Q: What does r2SCAN+rVV10 give for SnS-structured monolayer GeS (at +2% strain along the armchair axis with the other axis held, uniform polarization reversal at fixed lattice, s is the path length over all atoms) (remark: not checked against measurements)?
A: The polar displacement of the metals along the armchair axis at s = 0.24 Å is 0.61 Å, the polar displacement of the metals along the armchair axis at s = 0.43 Å is 0.49 Å, the polar displacement of the metals along the armchair axis at s = 0.74 Å is 0.27 Å, the polar displacement of the metals along the armchair axis at s = 1.26 Å is 0.01 Å and the polar displacement of the metals along the armchair axis at s = 1.58 Å is 0.00 Å.